Computed values

- Sr2AsF (P4/nmm): r²SCAN theoretical Eg^dir 1.52 eV
- K2Li3InTe4 (Pmc21): HSEsol theoretical Eg^dir 2.36 eV, theoretical energy gap including spin-orbit interaction 2.09 eV, crystal density 4.02 g cm⁻³, decomposition energy (negative if stable) 15 meV/atom
- Mn₂F₅ (No. 12): r²SCAN+U theoretical Eg^dir 1.00 eV
- vacancy-ordered double perovskite Cs2TeBr6 (Fm-3m): HSE06 theoretical Eg^dir 2.81 eV
- Cu₂BeSiTe₄ (No. 121): r²SCANh theoretical Eg^dir 1.11 eV, crystal density 5.60 g cm⁻³
- K₄NiO₄ (No. 82): HSE06 theoretical Eg^dir 2.89 eV, crystal density 2.70 g cm⁻³
- SrBeP₄O₁₂ (No. 5): HSE06 theoretical Eg^dir 7.00 eV, crystal density 2.44 g cm⁻³
- Al3BP4 (P63mc): HSE06 theoretical Eg^dir 1.71 eV
- N₂S₅O₇ (No. 1): HSE06 theoretical Eg^dir 3.29 eV
- Pb₂ReO₄F₃ (No. 9): HSE06 theoretical Eg^dir 4.88 eV
- OsBe₃B₂ (No. 44): r²SCAN theoretical Eg^dir 2.04 eV
- SrBiO2I (P21/m): HSE06 theoretical Eg^dir 4.60 eV
- RbTl₂SbF₆ (No. 1): r²SCAN+rVV10 theoretical Eg^dir 4.33 eV
- PbGeF₆ (No. 166): HSE06 theoretical Eg^dir 7.52 eV
- Y₆Se₁₁ (No. 6): HSE06 theoretical Eg^dir 1.40 eV
- LaBiAl₂O₆ (No. 146): HSE06 theoretical Eg^dir 4.82 eV, crystal density 7.60 g cm⁻³, decomposition energy (negative if stable) 43 meV/atom